Simulation summary

Task: estimate the DFT-HSE06 result for Cd3PbS3Se (Amm2).
Answer: lowest photon energy hν with α ≥ 10 μm⁻¹ 2.965 eV, optical reflectance for 589 nm light 21.21 %, n(589 nm) 2.708, extinction coefficient κ (λ = 589 nm) 0.000, n(193 nm) 2.145 and extinction coefficient κ (λ = 193 nm) 2.113

Task: estimate the DFT-r2SCAN result for HfZrPtS3Se3 (Cm).
Answer: lowest photon energy hν with α ≥ 10 μm⁻¹ 1.542 eV, optical reflectance for 589 nm light 40.00 %, n(589 nm) 4.008, n(193 nm) 1.967 and extinction coefficient κ (λ = 193 nm) 1.755

Task: estimate the DFT-HSE06 result for LiICl2 (P6_3/mmc).
Answer: lowest photon energy hν with α ≥ 10 μm⁻¹ 4.361 eV, optical reflectance for 589 nm light 11.11 %, n(589 nm) 2.000, extinction coefficient κ (λ = 589 nm) 0.000, n(193 nm) 0.688 and extinction coefficient κ (λ = 193 nm) 0.758

Q: What does DFT-r2SCAN give for AgZn2GaO4 (Aem2)?
A: The lowest photon energy hν with α ≥ 10 μm⁻¹ is 2.809 eV, the optical reflectance for 589 nm light is 13.18 %, the n(589 nm) is 2.074, the extinction coefficient κ (λ = 589 nm) is 0.325, the n(193 nm) is 2.034 and the extinction coefficient κ (λ = 193 nm) is 0.564.